DFT results

r2SCAN+rVV10 run on HfPbTl2Cl8 in P2/m finished: electrons per atom (filled shells, Tl 6s) = 1.9, band centre from the valence band top (filled shells, Tl 6s) = -3.15 eV, electrons per atom (filled shells, Tl 6p) = 0.7, electrons per atom (filled shells, Pb 6s) = 2.0, band centre from the valence band top (filled shells, Pb 6s) = -6.46 eV, electrons per atom (filled shells, Pb 6p) = 1.2